Calculated properties

compound & space group & case & theory & remark & result \\
\hline
hydroxyl-covered hexagonal La$_2$O$_3$(0001) bearing 10.0 OH groups per square nanometer & - & surface O atom (bonded to 4 La; 3.4 Å below the adsorbate-free surface's top heavy atom) beside reacted SiCl4 (split into Cl3Si (on O) and Cl (on La)), at a coverage of 0.83/nm² & r²SCAN on r²SCAN+rVV10 geometries & one of several forms of this termination; the surface is metastable, as it has a lower form; other products may be lower & O Bader charge (ground state) -1.41 e \\
hydroxylated (0001) surface of α-Al$_2$O$_3$ with a bridging OH density of 15.3 nm⁻² & - & surface O atom (bonded to H and 2 Al, and to B of the adsorbate; level with the adsorbate-free surface's top heavy atom) beside the adsorbed product of the step O-H* + O-BCl2* → (O)2BCl* + HCl (earlier: BCl3 binds at O-H and loses Cl as HCl), at a coverage of 0.73/nm² & r²SCAN on r²SCAN+rVV10 geometries & the product may have lower forms & O Bader charge (ground state) -1.50 e; Q$_{Bader}$ of O (final state, incl. core-hole charge) -1.03 e \\
monoclinic ZrO$_2$ & - & substitutional Cl impurity at the O site next to a substitutional Si impurity at the Zr site, net charge +1, at the O lattice position having 3 Zr atoms 2.05 to 2.16 Å away & DFT (r2SCAN) & - & O Bader charge averaged over 2 atoms located 2.0 Å from the center of the defect -1.42 e; q$_{Bader}$(O) for one atom 2.1 Å from the defect center -1.46 e; q$_{Bader}$(O) for one atom 2.2 Å from the defect center -1.46 e; q$_{Bader}$(O) for one atom 2.8 Å from the defect center -1.28 e; q$_{Bader}$(O) for one atom 2.9 Å from the defect center -1.48 e; Zr Bader charge averaged over 2 atoms located 3.2 Å from the center of the defect 2.66 e \\
monoclinic HfO$_2$ & #14 & substitutional Sr impurity at the Hf site next to an O vacancy defect, net charge 0, at the O lattice position having 3 Hf atoms 2.04 to 2.14 Å away & DFT (r2SCAN) & - & q$_{Bader}$(O) for one atom 2.4 Å from the defect center -1.29 e; q$_{Bader}$(O) for one atom 2.5 Å from the defect center -1.29 e; O Bader charge averaged over 2 atoms located 2.6 Å from the center of the defect -1.33 e; q$_{Bader}$(O) for one atom 2.7 Å from the defect center -1.34 e; q$_{Bader}$(Hf) for one atom 2.8 Å from the defect center 2.57 e; O QTAIM charge (single atom, 3.0 Å from the defect centre, lower-valued of 2 site types there) -1.39 e \\
low-cristobalite SiO$_2$(101) covered with OCH$_3$ at an areal density of 4.9 nm⁻² & - & O atom (in OH; bonded to H, and to C of the surface; donating an H bond to O) of reacted atomic O (turned into OH (with H from the slab, on C)), at a coverage of 0.61/nm² & r²SCAN on r²SCAN+rVV10 geometries & other products may be lower & O Bader charge (ground state) -1.22 e; Q$_{Bader}$ of O (final state, incl. core-hole charge) -0.73 e; adsorbate Bader electron gain in the core-hole state (overstates charge transfer) 0.33 \\